How well do first-principles methods describe K4(CO3)2·3H2O (C2/c)?

Density: calculated: r2SCAN 2.22 g/cm³; r2SCAN+rVV10 2.28 g/cm³; r2SCANh 2.23 g/cm³ | lab: 2.13 g/cm³ (monoclinic)